Calculated properties

Formula & System & Theory & Remark & Work function difference (coated minus uncoated) [eV] \\
\hline
bare Ni(111) & ordered monolayer of the amine C10H6F17N (R-NH2 → RNH2*, R = 1H,1H,2H,2H-perfluorodecyl), 2.75 molecules per nm², 1 per cell & BEEF-vdW on rev-vdW-DF2 geometries & this kind of calculation missed its lab check; such changes were mostly too negative & -1.09 \\